First-principles data

compound, symmetry, functional, remark, result
Ca2IrGaN, P4/mmm, GGA-PBEsol, without LO-TO splitting, top zone-centre optical mode 828 cm-1
AuCd2GaTe4, I-42m, SCAN+rVV10, -, cell volume per atom 31.5 Å³/atom